Calculated properties

## silver gallium diselenide in P4₂/m
DFT-PBEsol results
calculated band gap: 1.96 eV
observed: AgGaSe2 (I-42d): band gap 1.83 eV (direct)

## Ru3Co3Ni in I4mm, -4.5% biaxial strain in the (001) plane
DFT-PBEsol results
calculated band gap: 0.00 eV

## C₈H₈I₄ in P2₁/c, uniaxial strain ε = +1% along [010]
DSH results
calculated band gap: 4.53 eV

## TiSn₂S₃Se₃ in R3, uniaxial strain ε = -1% along [112̄0]
HSE06+D3 results
calculated band gap: 0.67 eV

## Rb₂MoOCl₅ in I4mm, +2% (110) biaxial strain
DFT-HSE06 results
calculated band gap: 2.67 eV

## β-tin(II) selenide, uniaxial strain ε = +2% along [001]
HSE06@PBE results
calculated band gap: 0.53 eV
observed: unstrained SnSe (orthorhombic distorted rock salt): band gap 0.9 eV (300 K, indirect)

## InTe₂ in P3̄m1
HSE06+D3(BJ) results
calculated band gap: 0.00 eV

## C₁₆H₆S₆ in C2/c, at 1.5 GPa
r2SCAN+D3(BJ) results
calculated band gap: 1.40 eV

## Pd₂Au₂Al in I4/mmm
AM05+SOC results
calculated band gap: 0.00 eV

## NiWSe4 in P2/c, -0.75% uniaxial strain along [100]
DFT-HSE06 results
calculated band gap: 0.00 eV

## Sc3Pd2Sn4 in P-6
DFT-HSE06 results
calculated band gap: 0.00 eV

## Ti₂RuNiBi₂ in I4̄2d
DFT-HSE06 results
calculated band gap: 0.66 eV

## V2Re7 in P-3m1, -1.6% biaxial strain in the (0001) plane
r2SCAN+SOC results
calculated band gap: 0.00 eV

## GaSCl in R3m
RS-DDH results
calculated band gap: 4.51 eV

## C₈H₉N₃O₂Se₂ in P1̄
DD-RSH-CAM results
calculated band gap: 4.69 eV

## CuHg₂InS₄ in Cm, -2.4% (100) biaxial strain
DFT-PBEsol results
calculated band gap: 0.00 eV

## Ti₂Fe₂Ir₂SnAl in P4̄m2, uniaxial strain ε = -2% along [110]
HISS results
calculated band gap: 0.00 eV

## RuPd₂NiSi₄ in Pm, uniaxial strain ε = +1% along [010]
sX-LDA results
calculated band gap: 0.00 eV

## TiO in P-62m, +1.5% biaxial strain in the (0001) plane
DFT-HSE06 results
calculated band gap: 0.00 eV

## YNbS₄ in C2/c
DFT-HSE06 results
calculated band gap: 0.96 eV

## Zr₈Rh₂FeNi in P42₁2, (001)-plane biaxial strain: -2.25%, cell clamped out of plane
SG4 results
calculated band gap: 0.00 eV

## RbNaMnH6 in F-43m, on the lattice of KNaMnH6
rSCAN results
calculated band gap: 3.25 eV

## Mn₃Co₄Al in Cmmm, +2.25% (001) biaxial strain
PBEsol+DMFT results
calculated band gap: 0.00 eV

## silver hydrogen difluoride in P6₃/mmc, (0001)-plane biaxial strain: +2.4%, cell clamped out of plane
DFT-r2SCAN results
calculated band gap: 2.09 eV

## TiNb₂AlC₂ in P6₃/mmc, using the TiMo₂AlC₂ cell parameters
DFT-PBEsol results
calculated band gap: 0.00 eV

## Nb₂Co₂GeGa in Pmc2₁
DFT (LDA) results
calculated band gap: 0.00 eV

## MgScPt₄Si₂ in Amm2
DFT (LDA) results
calculated band gap: 0.00 eV

## barium monogermanide in P1̄
DFT-r2SCAN results
calculated band gap: 0.00 eV

## CuAg₃Zn₂Si₂S₈ in P1, uniaxial strain ε = -2% along [010]
DFT-r2SCAN results
calculated band gap: 1.71 eV

## TaMo₂B₂ in P4/mbm, +2.4% (001) biaxial strain
r2SCAN+SOC results
calculated band gap: 0.00 eV

## ordered Nb₃In₀.₅Ga₀.₅ in Pm3̄
v2-sregTM results
calculated band gap: 0.00 eV

## HgMg2S2Te in P3m1
DFT-HSE06 results
calculated band gap: 0.39 eV